ωB97M-V//r2SCAN+rVV10 gives iPrOH adsorbed on Si(111), with one Cl on each top Si atom (coverage 0.87 per nm², intact) (remark: not checked against measurements) an adsorption energy E_ads (negative = exothermic) of -0.29 eV.

rev-vdW-DF2 gives IrCl3 on Al/Ir(111) at an Al precoverage of 11.6 atoms/nm² (surface cell area 1.03 nm²) (remark: an adsorbed state may be short-lived; it may split as it lands; the search may have missed a lower arrangement of the layer) a shortest Ir–Al bond length between adsorbate and surface of 2.45 Å, a shortest Cl–Al bond length between adsorbate and surface of 2.28 Å and a maximum Ir-Cl bond length within the adsorbate of 2.39 Å.